| Crystal | Symmetry | Theory | Formation energy [eV per atom] |
|---|---|---|---|
| CaZnTeO$_5$ | C2/c, monoclinic | HSE | -1.76 |